Computed values

Ti2BC [C2/m] by r²SCAN -> formation enthalpy -0.9 eV/atom
CdVO2(PO4) [P1] by r²SCAN -> formation enthalpy -2.2 eV/atom
KPb4S5 [I4/m] by GGA-PBEsol -> formation enthalpy -0.6 eV/atom
Li4Mg2ON2 [P-3m1] by r²SCAN -> formation enthalpy -1.1 eV/atom
CaYHg2 [Fm-3m] by GGA-PBEsol -> formation enthalpy -0.6 eV/atom
Cu2ZnAl [Fm-3m] by GGA-PBE -> formation enthalpy -0.2 eV/atom
T2-W5SiB2 by r²SCAN -> formation enthalpy -0.3 eV/atom
ZrNbGe2 [Cmcm] by r²SCAN -> formation enthalpy -0.5 eV/atom